DFT results

## monoclinic Co1 O4 P1 (Cc, monoclinic)
derived from the filling of voids (a learned potential's choice of filling) results
Li insertion capacity: 167 mAh/g

## orthorhombic Cr1 O8 V1 Y2 (F222, orthorhombic)
derived from the filling of voids (a learned potential's choice of filling) results
Li insertion capacity: 64 mAh/g

## monoclinic Al2 Cr1 O11 V2 (Cm, monoclinic), element: Li
derived from the filling of voids (a learned potential's choice of filling) results
Li insertion capacity: 69 mAh/g

## triclinic Mo2 O11 P2 (P-1, triclinic), element: Li
derived from the filling of voids (a learned potential's choice of filling) results
Li insertion capacity: 61 mAh/g

## orthorhombic Co2 Ni2 O8 Zn1 (Imm2, orthorhombic), element: Li
derived from the filling of voids (a learned potential's choice of filling) results
Li insertion capacity: 62 mAh/g

## monoclinic Cu1 Ni4 O8 (Cm, monoclinic)
r2SCAN+U results
Li insertion capacity: 122 mAh/g
mean potential for lithium intercalation: 3.61 V

## trigonal Ir1 Mn1 O6 Sr1 (P312, trigonal), element: Li
derived from the filling of voids (a learned potential's choice of filling) results
Li insertion capacity: 61 mAh/g

## cubic Cl1 Cu6 Lu1 O8 (Fm-3m, cubic)
r²SCAN results
Li insertion capacity: 37 mAh/g
mean potential for lithium intercalation: 2.24 V

## rhombohedral Fe1 Mn1 Nb1 O6 (R3, rhombohedral), element: Li
derived from the filling of voids (a learned potential's choice of filling) results
Li insertion capacity: 87 mAh/g

## tetragonal Mg1 O4 V2 (I41/a, tetragonal), element: Li
derived from the filling of voids (a learned potential's choice of filling) results
Li insertion capacity: 136 mAh/g

## monoclinic Co1 O7 P2 (P21, monoclinic), element: Li
derived from the filling of voids (a learned potential's choice of filling) results
Li insertion capacity: 112 mAh/g

## rhombohedral Cu1 F6 Ni1 (R-3, rhombohedral), element: Li
r2SCAN+U results
Li insertion capacity: 110 mAh/g